Calculated properties

We ran DFT-PBEsol on AuCoTe₂ (space group P6₃/mmc) (remark: doubtful) and found that its density of states within about 0.2 eV of the Fermi energy is 0.547 states/eV per atom. We ran OFR2 on dihafnium nitride (space group R-3m) and found that its density of states within about 0.2 eV of the Fermi energy is 0.700 states/eV per atom and its average Fermi velocity is 3.931 10⁵ m/s. We ran DFT-r2SCAN on TiAgAl (space group P6₃/mmc) (remark: doubtful: the average over energy may be far from the value at the Fermi level itself, and can even change the other way) and found that its density of states within about 0.2 eV of the Fermi energy is 0.905 states/eV per atom. We ran DFT-PBEsol on CaF2-type platinum dialuminide (+1.12% shear strain between [001] and [110]) and found that its density of states within about 0.2 eV of the Fermi energy is 0.394 states/eV per atom, its average Fermi velocity is 9.911 10⁵ m/s, its elastic strain energy is 0.354 meV atom⁻¹ and its shearing stress (τ) is 0.575 GPa. We ran rVV10 on Au₂Zn (space group Cmc2₁) and found that its density of states within about 0.2 eV of the Fermi energy is 0.313 states/eV per atom. When Zr₂AlN (space group R-3m) is calculated with r2SCAN+rVV10, the density of states within about 0.2 eV of the Fermi energy is 0.356 states/eV per atom and the average Fermi velocity is 5.004 10⁵ m/s. We ran BEEF-vdW on Li4Co (space group I4/m) and found that its density of states within about 0.2 eV of the Fermi energy is 0.627 states/eV per atom, its spin polarization near EF is -42.36 % and its maximum local spin moment is 1.541 Bohr magnetons. We ran r2SCAN+SOC on ordered YTe₀.₅Se₀.₅ (space group R3m) (+0.75% uniaxial strain along [11-20]) and found that its density of states within about 0.2 eV of the Fermi energy is 0.179 states/eV per atom. We ran DFT-r2SCAN on Ag₃BiTe₄ (space group I4/mmm) and found that its density of states within about 0.2 eV of the Fermi energy is 0.569 states/eV per atom. When Ca₂AgAu (space group Amm2) is calculated with rev-vdW-DF2, the density of states within about 0.2 eV of the Fermi energy is 0.578 states/eV per atom and the average Fermi velocity is 5.176 10⁵ m/s. We ran DFT-r2SCAN on SrNiAuZn (space group R3m) (on the lattice of SrNiCuZn) and found that its density of states within about 0.2 eV of the Fermi energy is 0.383 states/eV per atom and its average Fermi velocity is 5.808 10⁵ m/s. When Ti₃S₂Se₄ (space group P3m1) (-0.5% biaxial strain in the (0001) plane) is calculated with DFT-r2SCAN, the density of states within about 0.2 eV of the Fermi energy is 0.207 states/eV per atom. We ran r2SCAN+rVV10 on Cr₂AlB (space group P6₃/mmc) (+1.6% uniaxial strain along [11-20]) and found that its density of states within about 0.2 eV of the Fermi energy is 0.771 states/eV per atom, its elastic strain energy is 2.089 meV atom⁻¹ and its axial stress under uniaxial loading (tensile positive) is 3.967 GPa. When Ti₄S₅ (space group I4/m) is calculated with DFT-PBEsol, the density of states within about 0.2 eV of the Fermi energy is 0.688 states/eV per atom. We ran BLYP on In2AgSn2 (space group P3m1) and found that its density of states within about 0.2 eV of the Fermi energy is 0.524 states/eV per atom. When LaZr₂Ir₂ (space group I4/mmm) is calculated with DFT-r2SCAN, the density of states within about 0.2 eV of the Fermi energy is 0.710 states/eV per atom, the direction-averaged Drude plasma frequency is 3.485 eV, the ab-plane unscreened plasma frequency is 3.706 eV, the Drude ħω_p (c-axis component) is 2.994 eV, the ρ0λ averaged over transport directions is 17.09 10⁻¹⁶ Ω m² and the basal-plane ρλ is 15.53 10⁻¹⁶ Ω m². When Sr2P (space group I41/amd) is calculated with DFT-HSE06, the density of states within about 0.2 eV of the Fermi energy is 0.635 states/eV per atom. When ordered CuS₀.₅Te₀.₅ (space group P-4m2) (+2.4% biaxial strain in the (100) plane, other dimensions held) is calculated with DFT (LDA), the density of states within about 0.2 eV of the Fermi energy is 0.680 states/eV per atom, the average Fermi velocity is 4.377 10⁵ m/s, the elastic strain energy is 13.91 meV atom⁻¹ and the average in-plane normal stress (+ tensile, − compressive) is 4.159 GPa. When BaCu₂Si₂N (space group I4/mmm) is calculated with r2SCAN+rVV10, the density of states within about 0.2 eV of the Fermi energy is 0.291 states/eV per atom. We ran DFT-HSE06 on Sn3Ge2Si3 (space group P3m1) (at 1 GPa) and found that its density of states within about 0.2 eV of the Fermi energy is 0.100 states/eV per atom. When Sr₂Ag₃In (space group Cm) is calculated with DFT-PBEsol, the density of states within about 0.2 eV of the Fermi energy is 0.596 states/eV per atom, the isotropic shear modulus μ (Hill approximation) is 16.06 GPa, the polycrystalline Young's modulus (Hill) is 43.30 GPa, the Hill-averaged Poisson ratio is 0.348, the polycrystalline longitudinal sound velocity is 3.218 km/s and the polycrystalline shear wave velocity is 1.553 km/s. When Cu₃AsS₄ (space group P-43m) (+2.4% biaxial strain in the (001) plane) is calculated with revTPSS, the density of states within about 0.2 eV of the Fermi energy is 0.323 states/eV per atom. When VCrB₂ (space group Amm2) (at 10 GPa) is calculated with PBEsol+SOC, the density of states within about 0.2 eV of the Fermi energy is 0.536 states/eV per atom. When CrB-type YGe (space group Cmcm) (-1.2% uniaxial strain along [100]) is calculated with DFT-PBEsol, the density of states within about 0.2 eV of the Fermi energy is 0.510 states/eV per atom, the average Fermi velocity is 4.513 10⁵ m/s, the elastic strain energy is 1.248 meV atom⁻¹ and the axial stress under uniaxial loading (tensile positive) is -1.472 GPa.